DFT results

| formula | symmetry | system | functional | isotropic part of the ¹⁷O hyperfine tensor [MHz] | electron–nuclear dipolar coupling constant T for ¹⁷O (A∥ = A_iso + 2T) [MHz] | quadrupolar coupling constant χ of oxygen-17 [MHz] | net spin within the atom's Voronoi cell [electrons] |
|---|---|---|---|---|---|---|---|
| monoclinic HfO2 | #14 | Nb_Hf–F_O, charge 0, spin 1, on the O site with 3 Hf at a mean 2.08 Å, about C1 symmetry, nucleus: O with 3 Hf at 2.12 to 2.24 Å and 1 Nb at 2.21 Å, 2.21 Å from the atom with the most spin | DD-PBE0 on HSE06 geometries | 0.25 | -2.28 | -0.73 | 0.062 |